Calculated properties

* CeRb₂Te₃O₁₂ (R3̄m): r²SCAN shear modulus of elasticity 62 GPa, Young modulus 152 GPa
* TiCr3Ge2C2 (P3m1): r²SCAN crystallographic density Dx 6.30 g/cc, formation energy with respect to competing phases 15 meV/atom, E_coh per atom 5.02 eV per atom, N(EF) 0.50 per eV per atom